Calculated properties

Task: estimate the r2SCAN+rVV10 result for a shorted capacitor of polar (Pca21) Hf0.5Zr0.5O2 (001) between Cr(110) electrodes (8 cation planes thick, ordered alloy, bcc Cr strained to fit the film, abrupt single-domain model, polarization counted from cubic fluorite) (remark: this method missed its lab check; the electrode is strained by up to 5.4%; includes any change in the interface's bonding).
Answer: n-type SBH difference between polarization states (away from minus toward the electrode) -0.30 eV and effective screening length of the electrodes -0.023 angstrom